## zinc-blende ZnSe (F-43m), (110) surface, 12.2 Å film
GGA-PBE results
theoretical band gap: 1.6 eV
experiment: bulk ZnSe (cubic, F-43m): band gap = 2.6 eV